Simulation summary

Formula	Space group	Case	Method	Remark	Result
SrLa4	I4/mmm	(101) surface, 11.0 Å film	r²SCAN	doubtful	density of states within about 0.2 eV of the Fermi level 1.737 states/eV per atom
Sn<sub>2</sub>GeSi<sub>3</sub>C<sub>2</sub>	Pm	-	r²SCAN	-	reflectance at 589 nm 40.60 %; refractive index at 589 nm 4.198; extinction coefficient at 589 nm 1.119; refractive index at 193 nm 1.232; extinction coefficient at 193 nm 2.676
Sr2CdO3	Immm	(010) surface, 10.1 Å film	HSE	-	calculated smallest direct gap 3.259 eV
Ta<sub>5</sub>GaSi<sub>2</sub>	Fmmm	Zn<sub>Ga</sub> defect, 1 in 4	r²SCAN	-	lattice constant a 9.302 Å; lattice constant b 9.301 Å; lattice constant c 11.89 Å; mean distance from the doped site to its 10 nearest neighbours 2.781 Å; change in volume per atom -0.043 %
Zr<sub>4</sub>Rh<sub>4</sub>SbAs<sub>3</sub>	P-43m	-	GGA-PBEsol	-	volume 18.9 Å³ per atom
AlNbCN	P3m1	-	r²SCAN	-	density of states within about 0.4 eV of the Fermi level 0.160 states/eV per atom
LuZnSn<sub>2</sub>	P4/nmm	-	r²SCAN	-	lattice constant a 4.284 Å; lattice constant c 9.697 Å; density 8.915 g/cm³; mean distance to the nearest neighbour 2.927 Å; shortest distance between two atoms 2.791 Å
NaTaOCl<sub>4</sub>	C2/m	2D form, 2 layers	MVS	doubtful: the cells may differ in a second way, such as a distortion that only some of them made, so their differences needn't come from the stated change	ionization potential 8.58 eV
SnP<sub>2</sub>O<sub>6</sub>F<sub>2</sub>	P-3	-	HSE06+D3	-	volume 13.6 Å³ per atom
TiMo<sub>3</sub>Ga<sub>2</sub>C<sub>2</sub>	P3m1	(11-20) facet, 4.5 Å film	LDA	-	work function 4.16 eV
La<sub>4</sub>Cu<sub>2</sub>O	I4/mmm	S<sub>O</sub> defect, 1 in 5	GGA-PBEsol	-	substitution energy 2.90 eV
Cu<sub>3</sub>BiS<sub>4</sub>	Pmn2<sub>1</sub>	(010) facet, 13.0 Å film	r²SCAN	-	density of states within about 0.2 eV of the Fermi level 0.739 states/eV per atom
YSc<sub>2</sub>InN<sub>4</sub>	P2/m	-	PET-OMat-S+D3(BJ) (machine-learned potential)	-	energy of formation -1.48 eV per atom
Co<sub>5</sub>WSi<sub>4</sub>	P4/mmm	-	GGA-PBEsol	-	density of states within about 0.4 eV of the Fermi level 0.678 states/eV per atom; spin polarisation near the Fermi level -4.48 %; largest spin moment on one atom 0.510 μB
Ag<sub>12</sub>In<sub>3</sub>Au	Im-3m	-	r²SCAN	-	calculated band gap 0.00 eV
hexagonal GdInO<sub>3</sub>	-	Hf<sub>Gd</sub> defect (site 2 of 2), 1 in 6	r²SCAN	doubtful	net spin moment of the cell 35.06 μB; largest spin moment on one atom 6.935 μB